{"formula": "W_Si at the (211) twin boundary in C11b WSi₂", "case": "boundary-plane supercell of 0.85 nm² containing one antisite atom", "xc": "r2SCAN", "remark": "not checked against measurements", "E_seg(free surface) − E_seg(interface) per antisite atom in the Rice-Wang model, with E_seg negative if bound and the most stable site on either fracture surface [eV]": 0.36, "ΔW_sep per area (antisite at its most stable site on either fracture surface) [J m-2]": 0.07, "free-surface segregation energy in WSi₂, antisite at its most stable site on either fracture surface, referenced to a bulk substitutional site (negative if bound) [eV]": -3.04}
{"formula": "Cu on the Al sublattice at the Σ5 (310)[001] symmetric tilt GB of θ-phase CuAl₂", "case": "boundary-plane supercell of 0.91 nm² containing one antisite atom", "xc": "PBEsol", "remark": "not checked against measurements", "E_seg(free surface) − E_seg(interface) per antisite atom in the Rice-Wang model, with E_seg negative if bound and the most stable site on either fracture surface [eV]": 0.17}